DFT results

[HSE06 on r²SCAN geometries] low-density amorphous InGaZnO4 (5.24 g/cm³), O atom (bonded to 3 In and 1 Zn at 1.91 to 2.41 Å), pristine structure from quench run 3 (remark: such values missed their lab check; a learned potential made the glass): oxygen-17 quadrupolar coupling C_Q = 2.66 MHz